r²SCAN+rVV10 predicts that an isolated Nb adatom on Cu(111) has a distance to the nearest Cu atom (at the easiest hop's saddle) of 2.46 Å, a height above the clean surface's outermost atom (at the easiest hop's saddle) of 1.95 Å, a Bader charge (at the easiest hop's saddle) of 0.64 e and a magnitude of its Hirshfeld spin moment (at the easiest hop's saddle) of 2.87 μB.